Calculated properties

With PBEsol+SOC, we obtain for Ir2Pd2CoNi3Si4 (Fmm2) (remark: doubtful: it includes the strain energy of another functional's geometry) a mixing enthalpy with respect to P4mm IrPdNi2Si2 and P4mm IrPdCo2Si2 of -3.961 meV atom⁻¹.